{"compound": "Sc₂AlN₃", "space_group": "C2/m, #12", "method": "DFT-HSE06", "lowest optical phonon frequency at Γ (imaginary shown as negative) [1/cm]": 113.1}
{"compound": "ordered HgSe₀.₈Te₀.₂", "space_group": "R3m, #160", "system": "+2.4% axial strain along [0001] at fixed cross-section", "method": "DFT-PBEsol", "strain energy E_s [meV/atom]": 4.129, "σ (uniaxial, tension positive) [GPa]": 1.825}
{"compound": "CaZrHf₂O₇", "space_group": "C2, #5", "system": "(001) plane strained biaxially by -1%", "method": "DFT-PBEsol", "remark": "without LO-TO splitting", "top zone-centre optical mode [1/cm]": 850}
{"compound": "ordered WZr₀.₅Ti₀.₅N₂", "space_group": "P3m1, #156", "method": "WC", "density of states within about 0.2 eV of the Fermi energy [states/eV per atom]": 0.471}
{"compound": "Sc₃Ni₂Zn", "space_group": "P4/mmm, #123", "method": "AM05", "mean atomic volume [Å^3/atom]": 16.2}
{"compound": "Sc5InYN7", "space_group": "R3m", "method": "DFT (LDA)", "remark": "doubtful: it includes the strain energy of another functional's geometry", "formation energy per atom [eV atom⁻¹]": -1.98}
{"compound": "ordered In₀.₅Al₁.₅NAs", "space_group": "P3m1, #156", "system": "fixed GaAl₃N₂As₂ cell", "method": "rMS-RPBEl", "density of states within about 0.2 eV of the Fermi energy [states/eV per atom]": 0.087}
{"compound": "ScInS₃", "space_group": "P2₁/m, #11", "system": "uniaxially strained by -0.75% along [010]", "method": "r2SCAN+D3(BJ)", "mean atomic volume [Å^3/atom]": 24.3}